Computed values

Within PET-OMat-S+D3(BJ) (machine-learned potential), a substitutional nitrogen impurity at the sulfur site (site 1 of 6) in HfZrTiS6 [#156] (1 in 24) is found to have a substitutional energy of 1.50 eV.

Within r2SCAN meta-GGA, KInGe2O6 [#15] is found to have a lattice parameter a of 10.35 Å, a lattice constant b of 9.528 Å, a cell parameter along the c axis of 5.636 Å, a crystallographic density Dx of 4.891 g/cm^3, an average nearest-neighbor distance ⟨dNN⟩ of 1.876 Å and a β angle of the conventional unit cell of 105.0 degrees.

Rb2NiBr4Cl2 [I4/mmm] was studied in r2SCAN meta-GGA (remark: doubtful: the gap is so narrow that the bands may be crossed or inverted), where its calculated VBM–CBM gap equals 0.10 eV.

Within GFN1-xTB (tight binding), Al6NP3As2 [Pm] is found to have a Voigt–Reuss–Hill shear modulus of 32.83 GPa, a Young's modulus E in the Hill approximation of 85.15 GPa, a maximum zone-centre phonon frequency ω_max of the modelled cell of 467.2 cm⁻¹, a ν (Hill average) of 0.297, an empirical Vickers hardness estimate of 4.957 GPa and a polycrystalline longitudinal sound velocity of 6.235 km s⁻¹.

K substituting for La in Mg9LaY2 [R-3m] (1 in 4) was studied in AM05, where its density of states within about 0.4 eV of the Fermi energy equals 0.883 states/eV per atom.

BaRh2F12 [#2] was studied in PBE0-1/3, where its calculated HOMO-LUMO gap equals 3.819 eV and its maximum atom-resolved spin moment equals 1.188 Bohr magnetons.

A substitutional cadmium impurity at the gallium site (next to 3 As and 1 Te) in Ga5As3Te3 [#25] (1 in 15) was studied in r2SCAN meta-GGA, where its lattice parameter a equals 4.063 Å, its lattice constant b equals 12.36 Å, its cell parameter along the c axis equals 5.881 Å, its mean dopant–neighbour distance over the 4 closest atoms equals 2.647 Å and its relative change in volume per atom equals 1.052 %.

The (110) surface of Ir4Pt5 [I4/mmm] (11.7 Å film) was studied in r2SCAN+SOC (remark: doubtful: it includes the strain energy of another functional's geometry), where its surface formation energy equals 2.80 J/m2.

Ta5TiFe2 [#115] was studied in HISS, where its calculated VBM–CBM gap equals 0.00 eV.

A (10-11) film of Co2PdNi2 (about 9 Å thick (on the ordered crystal's own axes), with Cu for the outermost Pd) was studied in DFT (PBEsol), where its average nearest-neighbor distance ⟨dNN⟩ equals 2.396 Å, its distance between the outermost atomic planes equals 7.562 Å and its substituent–host nearest-neighbor distance in the film equals 2.457 Å.

A neutral vacant aluminum site in Co3Ga2Al [#123] (24-atom cell, from the pure elements) was studied in DFT (PBEsol), where its defect formation energy equals 3.17 eV.

K4Li3AgSe4 [#121] was studied in PET-MAD-S 1.6 (machine-learned potential), where its mean atomic volume equals 25.0 Å³ per atom.

Nb substituting for Mo (site 1 of 3) in TaW3Mo3N7 [Cm] (1 in 9) was studied in DFT (PBEsol), where its substitutional energy equals -1.76 eV.

Within HSE06 hybrid DFT, the (10-10) face of Ti5Si [#155] (4.3 Å film) is found to have a calculated VBM–CBM gap of 0.00 eV.

FeCoPt6 [#225] was studied in HISS, where its magnetization M equals 1.12 μB/atom.

Within DFT (PBEsol), a substitutional chromium impurity at the silicon site (site 1 of 2) in Pt2Si [#157] (1 in 9) is found to have a substitutional energy of 2.86 eV.

Within DFT (PBEsol), the (10-11) face of Cu7In6 [#166] (4.4 Å film) is found to have a surface formation energy of 0.93 J/m2.

Within r2SCAN meta-GGA, Ba2Ag4SnGe3 [#38] is found to have a density of states within about 0.4 eV of the Fermi energy of 0.359 states/eV per atom, a Voigt–Reuss–Hill shear modulus of 32.09 GPa, a Young's modulus E in the Hill approximation of 81.96 GPa, a ΔH_mix relative to BaAg2Sn2 (I4/mmm) and BaAg2Ge2 (I4/mmm) of 0.846 meV/atom, a ν (Hill average) of 0.277 and a polycrystalline longitudinal sound velocity of 3.797 km s⁻¹.

A (110) film of W2IrRh (about 8 Å thick, with Ni for the outermost Rh) was studied in DFT (PBEsol), where its average nearest-neighbor distance ⟨dNN⟩ equals 2.590 Å, its distance between the outermost atomic planes equals 5.610 Å and its substituent–host nearest-neighbor distance in the film equals 2.538 Å.

Within HSE06 hybrid DFT, a substitutional indium impurity at the gallium site in La5Ga2 [#15] (1 in 8) is found to have a substitutional energy of -0.01 eV.

Within DFT (PBEsol), a neutral Sn vacancy (8-fold site) in Co3Sn2S2 [R-3m] (28-atom cell, from the pure elements) is found to have a defect formation energy of 2.10 eV.

Within MACE-MPA-0 (machine-learned potential), a neutral vacant copper site (next to 4 Al and 8 Pt) in Pt3Cu2Al3 [#99] (32-atom cell, from the pure elements) is found to have a defect formation energy of 0.73 eV.

Within r2SCAN+D3(BJ), a neutral vacant niobium site in Ba2GaNbO6 [#123] (40-atom cell) is found to have a cell spin magnetic moment of 5 Bohr magnetons and a maximum atom-resolved spin moment of 0.522 Bohr magnetons.

Within r2SCAN meta-GGA, the (10-10) surface of wurtzite BP [P63mc] (13.8 Å film) is found to have a VBM depth below vacuum of 5.09 eV.